{"compound": "tetragonal Fr3OsF7", "space_group": "P4/mbm, tetragonal", "method": "DFT-r2SCAN", "average Fr Bader charge [e]": 0.94, "average Os Bader charge [e]": 2.32, "average F Bader charge [e]": -0.74}
{"compound": "orthorhombic ZrRh2", "space_group": "Pnma, orthorhombic", "method": "DFT-r2SCAN", "average Zr Bader charge [e]": 1.70, "average Rh Bader charge [e]": -0.85}
{"compound": "monoclinic TlSbH2F8", "space_group": "C2/m, monoclinic", "method": "r2SCAN+rVV10", "average Tl Bader charge [e]": 0.94, "average Sb Bader charge [e]": 3.40, "average H Bader charge [e]": 0.75, "average F Bader charge [e]": -0.73}
{"compound": "monoclinic C12H8Cl2N2O2Os", "space_group": "Pc, monoclinic", "method": "r2SCAN+rVV10", "average N Bader charge [e]": -1.32, "average H Bader charge [e]": 0.11, "average Os Bader charge [e]": 1.38, "average C Bader charge [e]": 0.33, "average O Bader charge [e]": -1.21, "average Cl Bader charge [e]": -0.58}
{"compound": "triclinic C19H12BrN3O2", "space_group": "P-1, triclinic", "method": "r2SCAN+rVV10", "average C Bader charge [e]": 0.12, "average H Bader charge [e]": 0.09, "average O Bader charge [e]": -0.50, "average N Bader charge [e]": -0.74, "average Br Bader charge [e]": -0.10}
{"compound": "tetragonal SrBi3O4Cl3", "space_group": "I4mm, tetragonal", "method": "r2SCAN+rVV10", "average Sr Bader charge [e]": 1.61, "average Bi Bader charge [e]": 1.89, "average O Bader charge [e]": -1.26, "average Cl Bader charge [e]": -0.75}
{"compound": "trigonal Ba3CdU2S9", "space_group": "P-3m1, trigonal", "method": "r2SCAN+rVV10", "average Ba Bader charge [e]": 1.60, "average Cd Bader charge [e]": 1.04, "average U Bader charge [e]": 2.13, "average S Bader charge [e]": -1.12}
{"compound": "monoclinic C10H15N3O5", "space_group": "P21, monoclinic", "method": "r2SCAN+rVV10", "average C Bader charge [e]": 0.65, "average H Bader charge [e]": 0.23, "average O Bader charge [e]": -1.19, "average N Bader charge [e]": -1.32}
{"compound": "trigonal In7Ga2", "space_group": "P-31m, trigonal", "method": "DFT-r2SCAN", "average In Bader charge [e]": 0.06, "average Ga Bader charge [e]": -0.21}
{"compound": "monoclinic Ag3In2Ga5", "space_group": "C2/c, monoclinic", "method": "DFT-r2SCAN", "average Ag Bader charge [e]": -0.33, "average In Bader charge [e]": 0.37, "average Ga Bader charge [e]": 0.05}
{"compound": "monoclinic AgBIF4", "space_group": "C2/m, monoclinic", "method": "r2SCAN+rVV10", "average Ag Bader charge [e]": 0.79, "average B Bader charge [e]": 2.52, "average I Bader charge [e]": 0.11, "average F Bader charge [e]": -0.86}
{"compound": "monoclinic CoMn5Se12", "space_group": "C2/m, monoclinic", "method": "r2SCAN+rVV10", "average Co Bader charge [e]": 0.60, "average Mn Bader charge [e]": 1.14, "average Se Bader charge [e]": -0.52}
{"compound": "triclinic C12H24CoN18O10", "space_group": "P-1, triclinic", "method": "r2SCAN+rVV10", "average Co Bader charge [e]": 1.50, "average C Bader charge [e]": 1.74, "average O Bader charge [e]": -1.26, "average N Bader charge [e]": -1.37, "average H Bader charge [e]": 0.62}
{"compound": "monoclinic BaMg3TiN4", "space_group": "Cm, monoclinic", "method": "DFT-r2SCAN", "average Ba Bader charge [e]": 1.37, "average Mg Bader charge [e]": 1.68, "average Ti Bader charge [e]": 1.95, "average N Bader charge [e]": -2.09}
{"compound": "La2Pt4Al3Si", "space_group": "P-4m2", "method": "DFT-r2SCAN", "average La Bader charge [e]": 1.63, "average Pt Bader charge [e]": -2.32, "average Al Bader charge [e]": 1.84, "average Si Bader charge [e]": 0.48}
{"compound": "hexagonal TmAgSn", "space_group": "P-62m, hexagonal", "method": "DFT-r2SCAN", "average Tm Bader charge [e]": 1.55, "average Ag Bader charge [e]": -0.54, "average Sn Bader charge [e]": -1.01}